r2SCAN+rVV10 run on orthorhombic La3TaO7(110) on top of rhombohedral InSe(0001) finished: ideal work of separation (W_sep) = 0.362 J m⁻², minimum atom–atom distance between film and substrate = 3.33 angstrom, potential step due to the interface dipole = -0.429 eV
r2SCAN+rVV10 run on K2NiF4-type Ba2ZrS4(001) on top of cubic ZnS(110) finished: ideal work of separation (W_sep) = 0.451 J m⁻², minimum atom–atom distance between film and substrate = 2.39 angstrom, potential step due to the interface dipole = -1.75 eV
r2SCAN+rVV10 with HSE06 band edges run on film of rhombohedral IrF3(10-14) on cubic Ca3BiN(110), coincidence cell 2 finished: valence-band edge of IrF3 above that of Ca3BiN = -1.04 eV, conduction-band edge of IrF3 above that of Ca3BiN = 1.48 eV
a dielectric-dependent hybrid with spin–orbit coupling run on interface of SrTiO3 with NaTaO3 grown on NaTaO3(001) finished: valence-band edge of SrTiO3 above that of NaTaO3 = 0.643 eV, computed band gap Eg of SrTiO3 = 3.49 eV, computed band gap Eg of NaTaO3 = 4.48 eV
r2SCAN+rVV10 with HSE06 band edges run on monolayer HfS2/Ta(110) (remark: the sheet didn't stay whole; this method failed a lab check: a barrier's change between two contacts, against spectra) finished: n-type Schottky barrier height = 0.521 eV, p-type Schottky barrier height = 1.53 eV
r2SCAN+rVV10 run on Fm-3m TiN(100) on Fm-3m Co2MnSn(111), fit 2 finished: ideal work of separation (W_sep) = 3.25 J m⁻², minimum atom–atom distance between film and substrate = 1.80 angstrom, contact potential across the interface = -1.32 eV
r2SCAN+rVV10 run on cubic YPd3(111) on top of rhombohedral Bi2Te3(0001) finished: minimum atom–atom distance between film and substrate = 2.62 angstrom, potential step due to the interface dipole = -0.199 eV
r2SCAN+rVV10 with HSE06 band edges run on Pm-3m NiAl(110) on P21/c HfO2(10-1) (remark: this method failed a lab check: a barrier's change between two metals on one substrate) finished: n-type Schottky barrier height = 1.80 eV, p-type Schottky barrier height = 3.86 eV
r2SCAN+rVV10 run on Cu3Au-type NbIr3(110) on top of face-centered cubic Pd(110), coincidence cell 3 finished: ideal work of separation (W_sep) = 5.84 J m⁻², minimum atom–atom distance between film and substrate = 2.70 angstrom, contact potential across the interface = -0.925 eV
r2SCAN+rVV10 run on α-SrTa2O6(100) on top of cubic SrTiO3(110) finished: ideal work of separation (W_sep) = 2.70 J m⁻², minimum atom–atom distance between film and substrate = 2.02 angstrom, potential step due to the interface dipole = 0.148 eV
r2SCAN+rVV10 run on orthorhombic NdRhO3(001) on top of cubic GaAs(110) finished: ideal work of separation (W_sep) = 1.86 J m⁻², minimum atom–atom distance between film and substrate = 1.89 angstrom, potential step due to the interface dipole = -0.455 eV
r2SCAN+rVV10 with HSE06 band edges run on film of tetragonal InGaP2(112) [zincblende (110)] on cubic Si(100), coincidence cell 4 finished: valence-band edge of InGaP2 above that of Si = -0.472 eV, conduction-band edge of InGaP2 above that of Si = 0.193 eV
r2SCAN run on LiCu3 in I4/mmm, (100) surface finished: work function Φ = 3.84 eV
r2SCAN+rVV10 run on rhombohedral HgIn(01-12) on top of rhombohedral Bi(01-12) finished: ideal work of separation (W_sep) = 0.769 J m⁻², minimum atom–atom distance between film and substrate = 3.19 angstrom, contact potential across the interface = -0.00648 eV
r2SCAN+rVV10 run on tetragonal V3B2(110) on top of cubic TaN(100) finished: ideal work of separation (W_sep) = 4.14 J m⁻², minimum atom–atom distance between film and substrate = 2.15 angstrom, contact potential across the interface = 1.89 eV
r2SCAN+rVV10 with HSE06 band edges run on film of rhombohedral KHoS2(0001) on trigonal MgAl2C2(0001) (remark: 4f levels left out) finished: valence-band edge of KHoS2 above that of MgAl2C2 = 1.87 eV, conduction-band edge of KHoS2 above that of MgAl2C2 = 2.52 eV
r2SCAN+rVV10 with HSE06 band edges run on hexagonal Mg(0001)/rhombohedral CdCl2(0001) contact (remark: this method failed a lab check: a barrier's change between two metals on one substrate) finished: n-type Schottky barrier height = 0.118 eV, p-type Schottky barrier height = 4.74 eV
HSE06 with r2SCAN's spin-orbit shift run on 1L-MoO3/1L-BiOBr finished: computed band gap Eg of BiOBr = 3.08 eV, computed band gap Eg of MoO3 = 3.04 eV
r2SCAN run on Si(111) contacted by NiSi2 finished: specific interfacial energy = 0.350 J m⁻²
r2SCAN run on GaAs(001) contacted by V finished: specific interfacial energy = 0.214 J m⁻²
r2SCAN run on CuNbTe2 in No. 186 finished: ρ = 7.35 g cm⁻³, decomposition energy (negative if stable) = 99 meV/atom, cohesive energy (E_coh) = 4.04 eV atom⁻¹, electronic density of states at the Fermi level N(EF) = 0.04 per eV per atom
r2SCAN run on CdS(10-10) contacted by Pd finished: specific interfacial energy = 0.631 J m⁻²
r2SCAN+rVV10 run on orthorhombic RuGa2(111) on top of orthorhombic K2S3(110) finished: ideal work of separation (W_sep) = 0.897 J m⁻², minimum atom–atom distance between film and substrate = 2.21 angstrom, potential step due to the interface dipole = 1.09 eV
r2SCAN+rVV10 run on Fm-3m AcH2(111) on Pm-3m ErMg(110) finished: ideal work of separation (W_sep) = 1.37 J m⁻², minimum atom–atom distance between film and substrate = 2.26 angstrom, contact potential across the interface = -1.59 eV
HSE06 with spin–orbit coupling run on interface of InxAl1−xP (x = 0.1875) with GaP grown on GaP(001) finished: conduction-band edge of GaP above that of In0.1875Al0.8125P = 0.529 eV, valence-band edge of In0.1875Al0.8125P above that of GaP = -0.383 eV, computed band gap Eg of In0.1875Al0.8125P = 2.07 eV, computed band gap Eg of GaP = 2.22 eV
r2SCAN+rVV10 run on tetragonal CoPt(100) on top of cubic AlAs(110), coincidence cell 2 finished: minimum atom–atom distance between film and substrate = 2.39 angstrom, potential step due to the interface dipole = 0.0659 eV
r2SCAN+rVV10 run on tetragonal MoSi2(101) on top of hexagonal YSF(10-10), coincidence cell 2 finished: minimum atom–atom distance between film and substrate = 2.13 angstrom, potential step due to the interface dipole = 0.546 eV
r2SCAN+rVV10 run on face-centered cubic Au(100) on top of orthorhombic AlTaO4(010) (remark: this method failed a lab check: work of separation) finished: ideal work of separation (W_sep) = 0.790 J m⁻²
r2SCAN+rVV10 run on I-42d CuInS2(110) on Fm-3m Li3Sb(110) finished: ideal work of separation (W_sep) = 0.876 J m⁻², minimum atom–atom distance between film and substrate = 2.49 angstrom, potential step due to the interface dipole = 0.350 eV
r2SCAN+rVV10 run on I4/mmm In(101) on Fm-3m HfB12(111), fit 3 finished: minimum atom–atom distance between film and substrate = 2.52 angstrom
r2SCAN+rVV10 with HSE06 band edges run on cubic YZn(110)/tetragonal CuBSe2(101) contact, coincidence cell 2 (remark: this method failed a lab check: a barrier's change between two metals on one substrate) finished: n-type Schottky barrier height = 1.40 eV, p-type Schottky barrier height = 0.942 eV
r2SCAN+rVV10 with HSE06 band edges run on Cmcm InPO4(011) on I4/mmm Sr4P2O(001) finished: valence-band edge of InPO4 above that of Sr4P2O = -3.12 eV, conduction-band edge of InPO4 above that of Sr4P2O = -0.499 eV